Computed values

| compound | space group | functional | shortest Se–neighbor distance in the first coordination shell [Å] | largest Se–ligand distance in the first coordination shell [Å] |
|---|---|---|---|---|
| CaMg<sub>5</sub>Se<sub>6</sub> | C2/m | HSE06 | 2.658 | 2.882 |
| ordered Hf<sub>0.25</sub>Ti<sub>0.75</sub>Se<sub>2</sub> | C2/m | r2SCAN | 2.514 | 2.688 |
| SnGe<sub>2</sub>SSe<sub>5</sub> | Cm | HSE06+D3 | 2.529 | 2.684 |
| Se | C2/c | r²SCAN+D3(BJ) | 2.337 | 2.367 |
| As<sub>2</sub>Se<sub>3</sub> | C2/m | HSE06+D3 | 2.403 | 2.859 |